Calculated properties

BN (space group F-43m), V on B's site at the perfect screw dislocation, Burgers vector 1/2⟨110⟩, line along ⟨110⟩, lowest core structure found, one defect per 10.2 Å of line
functional: HSE06 on r2SCAN geometries
remark: the same calculation in r2SCAN missed its lab check in Si
dislocation binding energy for a Fermi level 1.71 eV above the valence band maximum, positive if attractive: 2.22 eV
dislocation binding energy for a Fermi level 4.51 eV above the valence band maximum, positive if attractive: 2.95 eV

the first transition state in the aqueous oxidation of the Si-H bond of SiH2(CH3)-H (a cluster model of hydrogen-rich SiC or SiCO) by peracetic acid, 3 further explicit waters, etchant at 1 mol/L, multistep oxidation; at this point: Si-O forms
functional: B3LYP-D4/C-PCM
interatomic distance r(Si-H) for the bond to the departing group: 1.486 Å
imaginary frequency magnitude: 84 1/cm
internuclear distance of the nascent Si–O bond: 2.455 Å
angle between the forming bond and the leaving-group bond: 71 deg

HfO2 (space group Pca21), W at the Hf position, charge -1, spin 3/2, about C1 symmetry, nucleus: O with 3 Hf at 2.03 to 2.12 Å, 2.79 Å from the atom with the most spin
functional: r2SCAN on HSE06 geometries
remark: the electron may be partly the host's own
nuclear quadrupole coupling constant of ¹⁷O: 0.84 MHz
atomic spin population (Voronoi partitioning): 0.042 electrons

aqueous conversion of [Hg(CH2N5)2(H2O)3] (square pyramidal, singlet, ligand bound by 2 ring N) to [Hg(CH2N5)2(H2O)] (T-shaped, singlet, ligand bound by 2 ring N), balanced by liquid water; ligand, in any protonation state: 5-aminotetrazolate
functional: ωB97M-V/SMD//B3LYP-D4 with 12 explicit outer waters and a learned potential's vibrations
remark: not checked against measurements; unsure by about 10 kJ/mol
standard-state Gibbs free energy change (25 °C): 21.0 kJ/mol